Calculated properties

According to r2SCAN+rVV10, PbMgSiTe4 (space group #82) has a formation energy of -0.41 eV/atom.
According to r2SCAN+rVV10, CoTiTe2 (space group #64) (remark: the magnetic order is undecided) has a max. atomic moment of 1.30 μ_B, a μ_0M_s of 0.00 T, an absolute DOS spin polarization at EF of 0.0 % and an energy advantage of parallel spin alignment over the best alternative arrangement of 0.0 meV per magnetic atom.
According to r2SCAN meta-GGA, Fe8Ge (space group #148) has a max. atomic moment of 2.78 μ_B, a μ_0M_s of 2.25 T, an absolute DOS spin polarization at EF of 17 % and an energy advantage of parallel spin alignment over the best alternative arrangement of 252 meV per magnetic atom.
At the HSE06 hybrid DFT level, beta-boron trioxide (space group #36) shows a magnetization M of 0.00 Bohr magnetons per atom.
At the r2SCAN meta-GGA level, LaVO2N (space group #33) shows a ρ of 6.47 g/cm3 and a cohesive energy per atom of 6.45 eV/atom.
According to r2SCAN+U, LiMnFeF6 (space group P21) has a max. atomic moment of 4.15 μ_B, a μ_0M_s of 0.00 T and an energy advantage of parallel spin alignment over the best alternative arrangement of -94 meV per magnetic atom.
According to DFT (PBE), Ta2Co3Ir (space group #164) has a ρ of 14.96 g/cm3, an energy relative to competing phases of 31 meV per atom, a cohesive energy per atom of 6.77 eV/atom and a DOS at EF of 0.73 per eV per atom.
At the rev-vdW-DF2 level, Hf2TeS3 (space group P-3m1) shows a formation energy of -1.41 eV/atom.